Calculated properties

- Al2B4N3As3 (space group Amm2), with the lattice vectors of Al2B4N3P3: r2SCAN+rVV10 mh* (harmonic average over directions) 0.521 m_0
- LaLuAl2O6 (space group R32), -2.4% biaxial strain in the (0001) plane: r²SCAN (remark: doubtful) mh* (harmonic average over directions) 1.473 m_0, energy difference ΔE with respect to the unstrained lattice 20.36 meV per atom
- GaInCu2O4 (space group P2/m): PBE+U (remark: doubtful) mh* (harmonic average over directions) 2.173 m_0
- BiAlSr2O6 (space group Fm-3m): r²SCAN (remark: doubtful) mh* (harmonic average over directions) 0.979 m_0